Calculated properties

Compound	System	Theory	Remark	Result
a Ga dangling bond (backed by two As and one O) near the interface of Al2O3 on cation-terminated In0.5Ga0.5As(001)	0.5 Å into the In0.5Ga0.5As from interface 2, the lower cation-terminated (001) face of In0.5Ga0.5As against Al2O3, total charge 0, reaction: Ga-H + H′2 → Ga-H′ + HH′	RPBE	one path at one site in one model; the reactants have a lower arrangement; not checked against measurements	Ea,fwd 0.36 eV; ΔE = E_final − E_initial -0.26 eV
host-network oxygen near the interface of a-InGaZnO4 covered by a-SiO2	1.5 Å into the amorphous SiO2 from interface 2, total charge +1, reaction: among the atoms of O-H, a step that breaks Ga-O, Zn-O, Zn-O and O-H and forms Ga-O and O-H	DFT-r2SCAN	one path at one site in one model; a more direct path may be much lower; an end point may not be fully relaxed; more than one step, with one saddle converged; not checked against measurements	Ea,fwd 1.09 eV; reverse reaction barrier 0.97 eV
oxygen vacancy near the a-Al2O3/a-InGaZnO4 interface	2.0 Å into the amorphous Al2O3 from interface 2, total charge +2, reaction: H in the O vacancy + H on a nearby anion → the vacancy + H2	HISS	one path at one site in one model; may include a change elsewhere in the stack; the reactants have a lower arrangement; not checked against measurements	Ea,fwd 0.39 eV; ΔE = E_final − E_initial -0.45 eV
Si dangling bond back-bonded to three Si atoms near the HfO2/Si(001) interface	0.7 Å into the Si from interface 2, the lower (001) face of Si against HfO2, total charge 0, reaction: Si• + NH3 → Si-NH2 + H	LC-ωPBE	one path at one site in one model; the released atom ends up bonded, not free; more than one step, with one saddle converged; not checked against measurements	Ea,fwd 1.07 eV; reverse reaction barrier 1.13 eV
interface of SiO2 on Si0.5Ge0.5(001) (strained to match Si) with a nearby Si dangling bond whose three back bonds go to Ge, O and Si	0.7 Å into the Si0.5Ge0.5 from interface 2, total charge 0, reaction: Si• + H2 → Si-H + H	r2SCAN+rVV10	one path at one site in one model; the released atom ends up bonded, not free; the same calculation in HSE06 missed its lab check	Ea,fwd 0.40 eV
O vacancy near the HfO2/SiO2/Si0.5Ge0.5(001) interface (Si0.5Ge0.5 strained to Si)	0.3 Å into the Si0.5Ge0.5 from interface 1, the upper (001) face of Si0.5Ge0.5 against SiO2, total charge 0, reaction: Si-Si + H2 → Si-H + H-Si	HISS	one path at one site in one model; not checked against measurements	Ea,fwd 2.56 eV; reverse reaction barrier 1.79 eV; ΔE = E_final − E_initial 0.77 eV
an N dangling bond (backed by two Si and one Ga) near the interface of Si3N4 on the polar faces of GaN	1.1 Å into the amorphous Si3N4 from interface 1, the Ga face, (0001), of GaN against Si3N4, total charge 0, reaction: N-H → bare N + H on a nearby anion	HISS	one path at one site in one model; not checked against measurements	Ea,fwd 2.55 eV; reverse reaction barrier 2.30 eV; ΔE = E_final − E_initial 0.25 eV
trivalent carbon defect bonded to three silicon atoms near the interface of SiO2 on the polar faces of 4H-SiC	0.8 Å into the 4H-SiC from interface 2, the C face, (000-1), of 4H-SiC against SiO2, total charge 0, reaction: C• + H2 → C-H + H	r2SCAN+rVV10	one path at one site in one model; the same calculation in HSE06 missed its lab check	Ea,fwd 0.65 eV; reverse reaction barrier 0.45 eV; ΔE = E_final − E_initial 0.20 eV
C3≡Si• dangling bond near the Al2O3/4H-SiC(0001) interface	0.9 Å into the 4H-SiC from interface 1, the Si face, (0001), of 4H-SiC against Al2O3, total charge 0, reaction: Si• + H2 → Si-H + H	RPBE	one path at one site in one model; a doubtful saddle; no saddle lies above both ends; the H2 is bound to the site; the same calculation in HSE06 missed its lab check	Ea,fwd 0.32 eV
oxygen vacancy close to the interface between amorphous Al2O3 and (-201) β-Ga2O3	1.1 Å into the β-Ga2O3 from interface 1, total charge 0, reaction: the O vacancy + H2 → 2 H on its cations	r2SCAN+rVV10	one path at one site in one model; not checked against measurements	Ea,fwd 0.24 eV; reverse reaction barrier 1.30 eV; ΔE = E_final − E_initial -1.06 eV
Si dangling bond with three Si back-bonds in the near-interface region of Si(001) covered by SiO2, model 3	0.8 Å into the Si from interface 2, total charge -1, reaction: Si-H + H in a bond of the channel → bare Si + H2	HISS	one path at one site in one model; the bonds that change differ from those named; the reactants have a lower arrangement; the same calculation in HSE06 missed its lab check	Ea,fwd 1.08 eV
N vacancy close to the GaN(0001)/Al2O3 interface	1.5 Å into the GaN from interface 1, the Ga face, (0001), of GaN against Al2O3, total charge +2, reaction: H in the N vacancy → the vacancy + H on a nearby anion	DFT-HSE06	one path at one site in one model; more than one step, with one saddle converged; not checked against measurements	Ea,fwd 1.17 eV; reverse reaction barrier 1.12 eV
a regular Hf-O bond near the interface of amorphous HfO2 on amorphous In2O3	2.0 Å into the amorphous HfO2 from interface 1, total charge 0, reaction: Hf-O + H2O → Hf-OH + H-O	r2SCAN+rVV10	one path at one site in one model; the bonds that change differ from those named; may include a change elsewhere in the stack; not checked against measurements	Ea,fwd 1.30 eV; reverse reaction barrier 1.37 eV; ΔE = E_final − E_initial -0.07 eV
As_2O≡Ga• centre near the interface of Al2O3 on Ga-terminated GaAs(001)	0.5 Å into the GaAs from interface 2, the lower cation-terminated (001) face of GaAs against Al2O3, total charge +1, reaction: Ga-H + H in a bond of the channel → bare Ga + H2	DFT-r2SCAN	one path at one site in one model; the bonds that change differ from those named; the reactants have a lower arrangement; not checked against measurements	Ea,fwd 0.70 eV; ΔE = E_final − E_initial -0.40 eV
an O vacancy near the interface of monoclinic HfO2(001) on amorphous SiO2	0.2 Å into the monoclinic HfO2 from interface 1, total charge 0, reaction: the O vacancy + H2 → 2 H on its cations	RPBE	one path at one site in one model; not checked against measurements	Ea,fwd 1.05 eV; reverse reaction barrier 1.42 eV; ΔE = E_final − E_initial -0.37 eV
Si DB (back bonds: 2 Ge, 1 Si) near the HfO2/SiO2/Si0.75Ge0.25(001) interface (Si0.75Ge0.25 pseudomorphic to Si)	0.6 Å into the Si0.75Ge0.25 from interface 4, the lower (001) face of Si0.75Ge0.25 against SiO2, total charge 0, reaction: Si• + H2O → Si-OH + H	DFT-r2SCAN	one path at one site in one model; the released atom ends up bonded, not free; may include a change elsewhere in the stack; not checked against measurements	Ea,fwd 1.13 eV; reverse reaction barrier 1.24 eV; ΔE = E_final − E_initial -0.11 eV